{"formula": "otherwise H-covered Si(110)", "case": "band of the Ge-Cl stretch of Cl bonded to Ge (one mode per cell) at the reacting site after the step SiHCl3(g) → SiHCl2* + Cl* (at two bonded surface atoms (bare Ge and bare Ge)), 1.3 nm² cell", "xc": "DFT (PBEsol)", "remark": "not checked against measurements; the product may have lower forms", "IIR per cell (E ⊥ surface) [km/mol]": 3.2}
{"formula": "hydroxylated (101) face of α-cristobalite SiO2 with 4.9 OH nm⁻² present as single silanols", "case": "band of the Si-O stretch of OH bonded to Si (the lower in wavenumber of 2 such; 2 modes per cell) at the reacting site after the step O-SiMe3* + Sn(NMe2)4 → O-Sn(NMe2)3* + SiMe3(NMe2) (earlier: SiMe3(NMe2) binds at O-H and loses NMe2 as HNMe2), 1.6 nm² cell", "xc": "rev-vdW-DF2", "remark": "not checked against measurements; the product may have lower forms", "IIR per cell (E ⊥ surface) [km/mol]": 27}